Computed values

With rev-vdW-DF2, we obtain for a single Bi adatom on bare rutile TiO2(110) (unreacted with the surface) (remark: the same calculation in r2SCAN+rVV10 missed its lab check; depends on the slab's thickness) an energy released on adsorbing a free atom from vacuum (positive if exothermic) of 1.11 eV. With ωB97M-V/C-PCM//B3LYP-D4, we obtain for the aqueous cleavage of the Si-Ge bond of SiH2-Ge on an edge of a ten-atom cage cut from silicon and capped with H, as on a (100) face, with Si elsewhere (a cluster model of SiGe) by F⁻ (3 further explicit waters, etchant at 1 mol/L, associative path) (remark: this method missed its lab check; no saddle was found, so a constrained structure stands in for it) a ΔG(isolated reactants → transition state 2) for cleavage of the Si–Ge bond at 25 °C of 59.0 kJ/mol. With r2SCAN, we obtain for tetragonal (P42/nmc) Hf0.5Zr0.5O2:Be with Be at a cation-site fraction of 3.12% and compensating V_O at an O-site fraction of 1.56% (clamped to the polar phase's (111) plane at -2% biaxial strain, in its own lowest orientation, one quasi-random Zr16Hf15BeO63 cell) (remark: the same calculation in r2SCAN+rVV10 missed its lab check; the tetragonal cell is distorted, and is tetragonal only on average) an energy referenced to the polar Pca21 film of -3.3 meV per formula unit. With PBEsol, we obtain for zinc blende Al0.67Sc0.33N with Ca on 2.08% of the cation sites and Si on 2.08% of the cation sites (stress-free, one quasi-random Al30Sc16SiCaN48 cell) (remark: not checked against measurements) an a of 4.545 angstrom. Calculations on the Ge–F complex (Ge_Zr–F_O) in monoclinic ZrO2 (P21/c, monoclinic) (charge 0, spin 1/2, on the O site with 3 Zr at a mean 2.09 Å, about C1 symmetry, nucleus: O with 3 Zr at 2.12 to 2.24 Å and 1 Ge at 2.23 Å, 2.23 Å from the atom with the most spin) with r2SCAN on HSE06 geometries (remark: this charge is never the stable one; in a test radical the isotropic part was over 25% off the all-electron value) yield a ¹⁷O Fermi contact term of -87.5 MHz and a uniaxial hyperfine constant b of the oxygen-17 nucleus (A∥ = a + 2b) of -15.3 MHz. Calculations on La on Hf's site next to La on Hf's site in monoclinic HfO2 (P21/c) (charge -1, spin 1/2, about C1 symmetry, nucleus: La with 7 O at 2.24 to 2.44 Å, part of the defect, 4.36 Å from the atom with the most spin) with HSE06 (remark: this charge is never the stable one) yield an integrated spin magnetization in the atom's Voronoi volume of 0.002 electrons and a p-projected spin magnetization within the atom's PAW sphere of 0.001 electrons. With PBEsol on HSE06 geometries, we obtain for an Ir-for-Al substitution (Ir_Al) in wurtzite AlN (charge +1, spin 1/2, about C1 symmetry, nucleus: Al with 4 N at 1.88 to 1.89 Å, 3.23 Å from the atom with the most spin) an e²qQ/h of ²⁷Al of 2.72 MHz and an integrated spin magnetization in the atom's Voronoi volume of 0.015 electrons. Calculations on the aqueous cleavage of the Ti-N bond of TiF3-NHTi(OH)3 (a cluster model of the oxidised surface of a nitride of Ti) by F⁻ (3 further explicit waters, etchant at 1 mol/L, a path on which the metal first binds the new group) with r2SCAN-D4/SMD//B3LYP-D4 (remark: this method missed its lab check; includes the metal's uptake of water; the metal may hold too few waters; forms with a further bridge, which can be much lower, were left out) yield a Gibbs free energy of the reactant complex relative to the separated reactants at 25 °C of -78.0 kJ/mol, a Gibbs free energy change at 25 °C from the separated reactants to transition state 1 (Ti-F bond-forming step) of -54.3 kJ/mol, a Gibbs free energy change from the separated reactants to the bond-intact intermediate bearing a new non-water ligand on the metal center at 25 °C of -104.6 kJ/mol and a ΔG_PC relative to isolated reactants (T = 25 °C) of -162.3 kJ/mol. Calculations on a C atom (bonded to 3 H and N) of intact adsorbed MeNH2 on pristine C54 TiSi2(001) (coverage 0.64 per nm²) with RPBE ΔSCF on r2SCAN+rVV10 geometries (remark: not checked against measurements; the thin slab distorts; the surface is metastable, as it has a lower form) yield a core-level C 1s binding-energy shift (relative to C bonded to 3 H and N in gaseous MeNH2, after adding the adsorbate-free surface's work function) of -1.31 eV. Calculations on the entrance-channel complex of the gas-phase TiBr4 + CH3SH → Ti(CH3S)Br3 + HBr protolysis (singlet) with PW6B95-D3(BJ)//ωB97X-D3(BJ) (remark: not checked against measurements) yield a ΔH(298 K) relative to separated reactants of -35.3 kJ/mol. Calculations on a Be-for-Al substitution (Be_Al) in α-Al2O3 (R-3c, rhombohedral) (charge +3, Be relaxed off the site) with r2SCAN + T-matrix (remark: not checked against measurements; the defect's scattering is probably a little low; a charged defect's resonance can depend on the cell's size) yield a lowest resonance frequency of phonon scattering from scattering phase shifts, sharp and broad resonances alike of 4.7 THz. With HSE06 on r2SCAN geometries, we obtain for SrTiO3 in the cubic Pm-3m structure with 12.5% of the Ti atoms replaced by W (2.1×10²¹ cm⁻³) (periodic array of neutral dopants, at the undoped r2SCAN lattice, no spin-orbit coupling) (remark: not checked against measurements) a ΔE_VBM (doped minus undoped, host cores aligned) of -0.219 eV, a retained spectral weight at the valence band maximum (VBM) of 99 %, a proportion of the VBM wavefunction residing on W of 0.0 %, a change in CBM energy due to doping, with the host atom cores as reference of -0.355 eV, a spectral weight retained by the conduction band edge of 60 % and a tungsten character of the conduction band edge of 27 %. With RPBE, we obtain for an ordered alloy formed by replacing 1 out of every 16 Ge atoms with Se in Ge (Fd-3m, cubic) (neutral Ge15Se cell of symmetry F-43m, in tension along [111], other stresses relaxed) a true axial stress σ_t under 1% tensile strain of 0.59 GPa, a true axial stress σ_t under 2.5% tensile strain of 1.71 GPa, a true axial stress σ_t under 5% tensile strain of 3.41 GPa, a true axial stress σ_t under 7.5% tensile strain of 4.84 GPa, a true axial stress σ_t under 10% tensile strain of 6.05 GPa and a true axial stress σ_t under 12.5% tensile strain of 6.96 GPa. With r2SCAN with semicore states, we obtain for an O atom (bonded to 2 In and 2 Ga at 1.93 to 2.20 Å) in amorphous In-Ga oxide (In:Ga = 1:1) (defect-free, quenched sample 6) (remark: such values missed their lab check; a learned potential made the glass) an oxygen-17 quadrupolar coupling C_Q of -2.32 MHz. With HSE06, we obtain for a Pt-for-Ga substitution (Pt_Ga) in zinc-blende GaP (charge -2, spin 1/2, about Cs symmetry, nucleus: P with 1 Pt at 2.32 Å and 3 Ga at 2.33 to 2.34 Å, 2.32 Å from the atom with the most spin) (remark: the isotropic part lacks core polarization) a ³¹P HFC A_xx (principal value of smallest magnitude) of 383 MHz, a ³¹P principal hyperfine coupling constant (intermediate in magnitude) of 384 MHz and a largest-magnitude eigenvalue of A(³¹P) of 544 MHz. Calculations on an O vacancy near the interface of amorphous Al2O3 on SnO(001) (7.6 Å into the SnO from interface 2, at a site bonded to 4 Sn, Fermi level at the VBM of SnO, against O2 molecules) with HSE06+D3(BJ) (remark: one site in one model; not converged with the cell's size; not checked against measurements) yield a formation energy, charge state +2 of 4.41 eV. With HSE06, we obtain for interstitial H near the interface of pseudomorphic Al0.5Ga0.5N on GaN(0001) (2.7 Å into the GaN from interface 1, the Ga face, (0001), of GaN against Al0.5Ga0.5N, bonded to 1 N at charge +1, bonded to 3 Ga at charge -1, Fermi level at the VBM of GaN, against H2 molecules) (remark: one site in one model; its depth differs with its charge; not checked against measurements) a formation energy, charge state +1 of -0.76 eV. Calculations on the Li–N complex (Li_i–N_O) in low quartz (SiO2) (in its lowest form at each charge) with r2SCAN (remark: not checked against measurements) yield a lowest eigenvalue of the elastic dipole tensor in charge state 0 (positive for lattice expansion) of 0.7 eV, an intermediate eigenvalue of the elastic dipole tensor in charge state 0 (positive for lattice expansion) of 2.1 eV and a largest eigenvalue of the defect force-dipole tensor at charge 0 (positive when the defect expands the lattice) of 5.2 eV. Calculations on the etch step (*As)2(*AsH)InF → the surface without it + InF(g) (InF leaving; once the site has reacted with 1 HF) on bare InAs(110) (1.57 nm² cell) with r2SCAN+rVV10 yield a ΔE_ZPE for the reaction to the separated products of -0.05 eV. Calculations on one NH3 molecule in a-GeO2 (at one cell's bottleneck, in a ring of 11 Ge and 11 O atoms, centred 1.67 Å from the nearest atom of the undisturbed glass, closest contact H to O 2.16 Å) with transition-state theory on r2SCAN+rVV10 (remark: not checked against measurements; a learned potential made the glass; may hold only below about 10^-8 Pa; a lower path may be missing; uncertain by an order of magnitude or more; a real film may be far more permeable) yield a cell-specific log10 permeability (mol/(m s Pa), dilute gas, T = 25 °C) of -15.1. Calculations on an O atom (neighbours Zn at 1.95 Å (which has 4 O), Zn at 1.97 Å (4 O), Zn at 2.14 Å (4 O), In at 2.19 Å (5 O); 2.58 Å from the defect) at interstitial H (charge -1; as H on metal; nearest metals Zn at 1.7 Å, Zn at 1.8 Å, Zn at 2.4 Å, Zn at 3.0 Å and Zn at 3.3 Å) in amorphous oxide of In and Zn in the atomic ratio 1:3 with LAK ΔSCF on r2SCAN geometries (remark: not checked against measurements; a learned potential made the glass; it may ionize in a larger cell; usually not the lowest form at this charge; without the cell's charged background, about 0.2 eV higher per unit of positive charge) yield a ΔE_B(O 1s) with respect to the pristine-film O average of -0.69 eV. Calculations on the band of the twist of CH2 bonded to C and Ru (mixed with the rock of CH2 bonded to C and Ru; 2 modes per cell) at the reacting site after the step Ru(dmbd)(CO)3 → Ru(dmbd)(CO)2* + CO* (dmbd = 2,3-dimethylbutadiene) on clean W(110) (1.1 nm² cell) with r2SCAN+rVV10 (remark: not checked against measurements; the product may have lower forms) yield an out-of-plane IR intensity per cell of 2.9 km/mol. With HSE06, we obtain for interstitial K (K_i) in cubic ordered Ga0.75Al0.25P (P-43m, cubic) (an ordered alloy) (remark: this charge state isn't settled) a minimum K–P interatomic distance in charge state -1 of 2.73 angstrom. Calculations on a missing Zn atom (V_Zn) in zinc-blende ZnTe (net spin 1 μB at charge -1 and 0 μB at charge -2) with DD-r2SCAN yield a double acceptor level (-/2-) above E_v of 0.55 eV and a double acceptor level (-/2-) below E_c of 1.94 eV.